First-principles data

- CdGe<sub>11</sub>Se<sub>12</sub> (No. 26): r²SCAN+rVV10 net magnetic moment 0.00 μB per atom
- LuBiO4 (I41/amd): HSE06+D3 net magnetic moment 0.00 μB per atom
- ScZrGe<sub>2</sub> (No. 109): r²SCAN+rVV10 net magnetic moment 0.00 μB per atom
- Cu<sub>2</sub>Mg<sub>7</sub>O<sub>9</sub> (No. 139): r²SCAN+U (remark: the magnetic order is undecided) net magnetic moment 0.00 μB per atom